Crystal, Symmetry, Case, Theory, Remark, Result
cubic dititanium carbide (Ti2C), No. 227, -, optB88-vdW//rev-vdW-DF2, not checked against measurements, energy of formation -0.7 eV per atom
amorphous InGaZnO_x (In/Ga/Zn molar ratio 3/1/2), -, "O atom (bonded to 2 In, 1 Ga and 1 Zn; 3.68 Å from the defect) at interstitial H (charge +1; as a hydroxyl; nearest metals In at 2.6 Å, In at 2.6 Å, In at 2.7 Å, Ga at 2.8 Å and Ga at 2.9 Å)", HSE06 on r²SCAN geometries, such values missed their lab check; a learned potential made the glass, quadrupole coupling C_Q of ¹⁷O 2.66 MHz
amorphous InGaZnO_x (In/Ga/Zn molar ratio 1/1/4), -, "Ga atom (with a share of the trapped electrons; neighbours O at 1.86, 1.89 and 1.90 Å; nearest metal Zn at 2.66 Å; 1.41 Å from the defect) at an O vacancy (charge 0; the missing O was bonded to 2 Ga and 1 Zn; nearest metals Ga at 1.4 Å, Ga at 1.6 Å, Zn at 1.7 Å, Ga at 3.1 Å and Ga at 3.5 Å)", HSE06 ΔSCF on r²SCAN geometries, not checked against measurements; a learned potential made the glass, core-level Ga 2p binding-energy shift (relative to its element's mean in the defect-free film) -0.30 eV
"GaN(0001) with NH2 on three of every four top Ga atoms and NH3 on the fourth, with adsorbed CF2", -, "coverage 0.95 per nm², reacted: CHF2 (with H from the surface, on N)", r²SCAN+rVV10, not checked against measurements; the slab has an unscreened polarization field; other products may be lower, reactive adsorption energy from the gas (negative if exothermic) -2.78 eV
surface decomposition of CH2NH* to CH2N* + H* on the Si termination of NbSi2(10-12), -, -, optB88-vdW//rev-vdW-DF2, the same calculation in rev-vdW-DF2 missed its lab check; the surface itself rearranges, activation barrier from the adsorbed reactant 0.85 eV; energy of the transition state relative to the gas-phase reactant -1.02 eV
CO⁺ + Pd(CO) + 2e⁻ fragmentation channel of gas-phase Pd(CO)2 under electron impact, -, -, r²SCAN-D4//ωB97X-D3(BJ), not checked against measurements, thermochemical threshold energy at 0 K 15.50 eV
amorphous SiO2 with a surface OH density of 4.1 nm⁻², -, "band of the antisymmetric Hf-Cl stretch of Cl bonded to Hf (one mode per cell) at the reacting site before the step O-H* + O-HfCl3* → (O)2HfCl2* + HCl (earlier: HfCl4 binds at O-H and loses Cl as HCl), 1.5 nm² surface cell", PBEsol, "one small patch, and a learned potential made the glass", mean length of the stretching bonds 2.385 Å
"Gd:Hf0.5Zr0.5O2 in the antipolar Pbca phase, 6.25 cation% Gd, with compensating V_O on 1.56% of O sites", -, "epitaxially strained to the (001) plane of the polar phase at +1% biaxial strain, in its own lowest-energy orientation, single Hf15Zr15Gd2O63 SQS", r2SCAN, not checked against measurements, energy relative to the polar Pca21 film -10.8 meV per formula unit
"Ru growth on Ru(0001) by thermal ALD, half-cycle A: Ru3(CO)12, half-cycle B: CH3OH", -, "doses: 10 Pa for 2 s then 100 Pa for 10 s, with 5 s purges", a mean-field microkinetic model on rev-vdW-DF2 (worse than guessing on published processes), "this model missed its lab check; the model has no sink for the precursor's carbon, so any that stays limits growth; unlimited, CVD-like growth from an endless supply of gas, with solid C favoured", net Ru growth per cycle (100 °C) 1.7 atoms/nm²; net Ru growth per cycle (200 °C) 1100 atoms/nm²; net Ru growth per cycle (300 °C) 100000 atoms/nm²; net Ru growth per cycle (400 °C) 140000 atoms/nm²
gas-phase reaction NbCl4(SH) → NbCl4 + SH, -, -, a collision-limit estimate on CCSD(T)//PBE0-D3(BJ), not checked against measurements, log10 of an upper bound on the high-pressure rate constant in s⁻¹ (200 °C) -5.4; log10 of an upper bound on the high-pressure rate constant in s⁻¹ (300 °C) -1.4; log10 of an upper bound on the high-pressure rate constant in s⁻¹ (400 °C) 1.4
clean (110)-oriented RuAl surface, -, "O atom (in Cl2MoO2; bonded to Mo, and to Al of the surface) of reacted MoO2Cl2 (split into Cl2MoO (on Al and Ru) and O (on Al and Ru)), θ = 1.00 nm⁻²", PBEsol ΔSCF on r²SCAN+rVV10 geometries, "its lab check passed, but had no case like this; other products may be lower", "core-level O 1s binding energy (from the Fermi level, calibrated to one measured line) 530.39 eV"
pristine Ir(111), -, "Cl atom (in Cl3MoO; bonded to Mo) of reacted MoOCl4 (split into Cl3MoO (on Ir) and Cl (on Ir)), θ = 0.98 nm⁻²", r²SCAN+rVV10, other products may be lower, bond length Cl-Mo 2.29 Å; height above the adsorbate-free surface's top heavy atom 4.0 Å
an isolated pair of neutral O and V atoms, -, "lowest electronic state found, classical scattering by the repulsive part of the potential, by centre-of-mass energy", scalar-relativistic PBE0, not checked against measurements, momentum-transfer cross section (at 100 eV) 1.95 Å²; momentum-transfer cross section (at 300 eV) 1.18 Å²; momentum-transfer cross section (at 1000 eV) 0.576 Å²; momentum-transfer cross section (at 3000 eV) 0.237 Å²
the reaction IrF5* + AlH3F* → IrHF5* + AlH2F* on Al/Ir-terminated IrAl(110), -, -, harmonic transition-state theory on optB88-vdW//rev-vdW-DF2, "the same calculation in rev-vdW-DF2 missed its lab check on barriers; a bond is so stretched that an adsorbate may be little more than its pieces; only an estimate, as no saddle converged", "log10 of the backward rate constant in s⁻¹ (300 °C, per site at unit coverages) 9.1"
"Cu native-oxide surrogate, Cu2O(100) with 5.6 bridging OH per square nanometer", -, "full inhibitor layer of butanal (bound by butanal → C4H8O*), 1.43 nm² periodic slab, molecular surface concentration 5.6 nm⁻²", r²SCAN+rVV10, sensitive to the site; this layer may not form, mean length of the C-O bonds to the surface 1.45 Å; mean length of the O-Cu bonds to the surface 1.90 Å; mean Bader charge of a molecule's largest adsorbed fragment -0.10 e; change in the cell's dipole moment from the uninhibited surface (positive if its positive end points outward) 0.12 e Å
"monoclinic (P21/c) HfO2 with Y on 12.5% of the cation sites and compensating vacancies on 3.12% of the O sites, with the dopants clustered on neighbouring sites", -, "Hf28Y4O62 supercell, zero stress", r²SCAN+rVV10, not checked against measurements, Hill bulk modulus 198 GPa; Hill shear modulus 92 GPa
the reaction MoH(Cp)* → Mo(Cp)* + H* on Mo(321), -, -, harmonic transition-state theory on rev-vdW-DF2, this method missed its lab check on barriers, "log10 of the forward rate constant in s⁻¹ (200 °C) 12.0; log10 of the forward rate constant in s⁻¹ (300 °C) 12.2; log10 of the forward rate constant in s⁻¹ (400 °C) 12.4; log10 of the backward rate constant in s⁻¹ (300 °C, per site at unit coverages) 11.4"
D022 vanadium trialuminide, -, D0₂₂ phase, RPBE + Boltzmann transport, the same calculation in r2SCAN missed its lab check, phonon-limited resistivity at 295 K (along a) 42.6 μΩ cm; phonon-limited resistivity at 295 K (along c) 28.0 μΩ cm; phonon-limited resistivity at 295 K (averaged over directions) 36.3 μΩ cm
"O-covered fcc Al(100), 15.7 O atoms nm⁻², random deposition followed by annealing", -, "2 structures sampled and averaged, surface repeat unit of 128 Å²", PBEsol + Boltzmann transport, the same calculation in r2SCAN missed its lab check, "diffuseness 1 - p of electron scattering (share of drift momentum lost, 0 if specular) 0.611; added resistivity times thickness per surface of a thick film 6.47 μΩ cm nm"
cubic Mo3Al, No. 223, "migration of a lattice Al atom into a neighboring V_Al site, migration path of 4.28 Å, initial-to-final site vector (0.5, 0.5, 0.5) in crystal coordinates", r2SCAN, not checked against measurements, energy barrier 7.89 eV
+2 charged peroxide defect (self-trapped holes) in melt-quenched amorphous InGaZnO4 (270 K/ps), -, "on atoms within a few Å of an O site at the top of the valence band, originally bonded to Ga at 1.86 Å, Zn at 1.93 Å, In at 2.09 Å, Fermi level at the conduction band minimum, against the perfect film", DD-PBE0, "a learned potential made the glass; not checked against measurements, and a related check on crystals missed; one site in one model", formation energy (charge +2) 4.51 eV
"aqueous conversion of [Ta(C2H3O2)(OH)5]⁻ (octahedral, singlet, ligand bound by 1 carboxyl O) to [TaO(C2H3O2)(OH)3]⁻ (octahedral, singlet, ligand bound by 2 carboxyl O)", -, "balanced by liquid water; ligand, in any protonation state: acetate", PBE0-D3(BJ)/SMD//B3LYP-D4 with no outer waters, not checked against measurements, standard Gibbs energy change at 25 °C -4.8 kJ/mol
gas-phase dissociation TeHEt⁺ → TeEt + H⁺, -, -, ωB97M-V//ωB97X-D3(BJ), not checked against measurements, dissociation energy at 0 K 7.92 eV
bulk monoclinic (P21/c) ZrO2, -, "clamped to the polar phase's lattice in its (001) plane, twofold axis a along the polar phase's long axis", LDA on r²SCAN+rVV10 geometries, not checked against measurements, energy relative to the polar phase at that lattice -37 meV per formula unit